Simulation summary

(101) surface of α-cristobalite SiO2 with 4.9 Q³ silanols per nm², reaction Sn-O-H* + LaCp3 → Sn-O-La(C5H5)2* + CpH (next cycle's ligand exchange; following O-H* + SnCl4 → O-SnCl3* + HCl and then O-SnCl3* + H2O → O-SnCl2(OH)* + HCl and then O-SnCl2(OH)* + H2O → O-SnCl(OH)2* + HCl and then O-SnCl(OH)2* + H2O → O-Sn(OH)3* + HCl; the grafted Sn is bonded to one O and one OH of the surface), 1.63 nm² surface cell / r2SCAN+rVV10 (remark: not checked against measurements; the starting surface has a lower form) / binding energy of the reactant to the surface (negative if bound): -1.61 eV / reaction energy from separated reactants to separated products: -0.15 eV / overall reaction energy at the most favourable site found (isolated reactants → isolated products): -0.70 eV / energy of reaction with all products still adsorbed, relative to the isolated reactants: -1.25 eV / gaseous product desorption energy: 1.10 eV